First-principles data

SevenNet-0 (machine-learned potential) gives Ag5Cu4 (P-3m1) a heat of formation of 0.08 eV atom⁻¹.